r²SCAN predicts that clinopyroxene MgGeO3 (C2/c) has a density of 4.43 g/cm³, an energy above competing phases of -8 meV/atom and a cohesive energy of 5.17 eV/atom. In the lab, MgGeO3 (ilmenite, R-3) shows a density of 4.97 g/cm³.

r2SCAN+rVV10 gives CuGe2N3 (No. 36) a density of 6.24 g/cm³, an energy above competing phases of 97 meV/atom and a cohesive energy of 4.52 eV/atom.

r²SCAN gives AgCuGa2O4 (No. 187) a density of 6.78 g/cm³, an energy above competing phases of 29 meV/atom and a cohesive energy of 4.41 eV/atom.

DFT-LDA predicts that Ta3V2BeSi3 (No. 193) has a density of 10.28 g/cm³, an energy above competing phases of 22 meV/atom and a states at Fermi level of 0.44 per eV per atom.

r²SCAN predicts that Co2NiGe3 (No. 19) has a density of 8.94 g/cm³, an energy above competing phases of 114 meV/atom, a cohesive energy of 4.33 eV/atom and a states at Fermi level of 0.48 per eV per atom.

r2SCAN+U gives CaFeO4 (No. 88) a density of 3.61 g/cm³ and an energy above competing phases of 243 meV/atom.

r²SCAN gives K3Y3AgMg4GaSe3S9 (No. 143) a density of 3.27 g/cm³, an energy above competing phases of 28 meV/atom and a cohesive energy of 4.27 eV/atom.

r²SCAN predicts that ordered RuGe0.125Si0.875 (No. 221) has a density of 8.93 g/cm³, an energy above competing phases of 25 meV/atom, a cohesive energy of 6.02 eV/atom and a states at Fermi level of 0.12 per eV per atom.

r²SCAN predicts that Zr3NiSb7 (No. 62) has a density of 7.82 g/cm³, an energy above competing phases of 14 meV/atom, a cohesive energy of 4.15 eV/atom and a states at Fermi level of 0.27 per eV per atom.

r²SCAN gives WCo6Pt (No. 38) a density of 12.83 g/cm³, an energy above competing phases of 185 meV/atom, a cohesive energy of 5.13 eV/atom and a states at Fermi level of 0.86 per eV per atom.

r²SCAN predicts that ordered Ge0.25Si0.75C (No. 186) has a density of 3.97 g/cm³ and a cohesive energy of 6.17 eV/atom.

r²SCAN predicts that PbSnF4 (No. 123) has a density of 6.59 g/cm³, an energy above competing phases of 83 meV/atom and a cohesive energy of 4.01 eV/atom. When PbSnF4 (tetragonal, P4/nmm) is measured, the density is 6.57 g/cm³ (X-ray density).

r²SCAN predicts that SrCuMgGaS4 (No. 144) has a density of 3.52 g/cm³, an energy above competing phases of 58 meV/atom and a cohesive energy of 4.09 eV/atom.

r²SCAN predicts that Ba4B11O20F (No. 36) has a density of 3.83 g/cm³, an energy above competing phases of -4 meV/atom and a cohesive energy of 6.62 eV/atom.

r2SCAN+rVV10 gives KAgIn2S4 (No. 82) a density of 4.17 g/cm³, an energy above competing phases of 70 meV/atom and a cohesive energy of 3.49 eV/atom.

r2SCAN+rVV10 gives Os3IrGaSi3 (No. 146) a density of 14.01 g/cm³ and a cohesive energy of 6.71 eV/atom.

r2SCAN+rVV10 gives Rb2LaSb4O12F (No. 148) a density of 5.25 g/cm³ and a cohesive energy of 4.67 eV/atom.

r²SCAN predicts that Na2Pb2(SO4)3 (No. 199) has a density of 4.53 g/cm³, an energy above competing phases of 25 meV/atom and a cohesive energy of 4.37 eV/atom.

r2SCAN+rVV10 gives Cu2GeTeSe2 (No. 9) a density of 5.88 g/cm³, an energy above competing phases of 11 meV/atom and a cohesive energy of 3.60 eV/atom.

r2SCAN+rVV10 predicts that Zn2RuCl6 (No. 12) has a density of 3.99 g/cm³, an energy above competing phases of 30 meV/atom and a cohesive energy of 3.13 eV/atom.

r²SCAN predicts that ErPdSn (Pnma) has a density of 10.09 g/cm³, an energy above competing phases of 10 meV/atom and a states at Fermi level of 0.40 per eV per atom.

r²SCAN predicts that ordered Ba0.5Ca0.5 (No. 123) has a density of 2.72 g/cm³, a cohesive energy of 2.02 eV/atom and a states at Fermi level of 0.919 per eV per atom.

r²SCAN predicts that MoCoSi (No. 40) has a density of 8.44 g/cm³, a cohesive energy of 5.46 eV/atom and a states at Fermi level of 0.255 per eV per atom.

r²SCAN gives Fe2RuRh3Sn2 (No. 224) a density of 10.54 g/cm³, an energy above competing phases of 27 meV/atom, a cohesive energy of 5.10 eV/atom and a states at Fermi level of 0.77 per eV per atom.

GGA-PBEsol gives LaNiGa (No. 62) a density of 7.85 g/cm³ and a states at Fermi level of 0.63 per eV per atom.

r2SCAN0 gives Ba35PtO36 (No. 38) a density of 6.38 g/cm³ and an energy above competing phases of 42 meV/atom.

r2SCAN+rVV10 gives Rb2CuNbTe4 (No. 70) a density of 4.84 g/cm³, an energy above competing phases of 4 meV/atom and a cohesive energy of 3.59 eV/atom.

r²SCAN predicts that Mg2Ni9O13 (No. 8) has a density of 5.97 g/cm³, an energy above competing phases of 74 meV/atom, a cohesive energy of 4.81 eV/atom and a states at Fermi level of 0.17 per eV per atom.

r²SCAN gives Ca3YS4 (No. 47) a density of 3.14 g/cm³, an energy above competing phases of 17 meV/atom, a cohesive energy of 5.16 eV/atom and a states at Fermi level of 0.24 per eV per atom.

r²SCAN gives Li2NiZnSb2 (Pna21) a density of 5.76 g/cm³, an energy above competing phases of 95 meV/atom, a cohesive energy of 2.77 eV/atom and a states at Fermi level of 0.45 per eV per atom.

r²SCAN gives ZnRe3N6 (No. 193) a density of 10.51 g/cm³, an energy above competing phases of 53 meV/atom, a cohesive energy of 5.31 eV/atom and a states at Fermi level of 0.16 per eV per atom.

r2SCAN+rVV10 predicts that Ta8PdCu (No. 166) has a density of 15.78 g/cm³, an energy above competing phases of 185 meV/atom, a cohesive energy of 7.36 eV/atom and a states at Fermi level of 0.85 per eV per atom.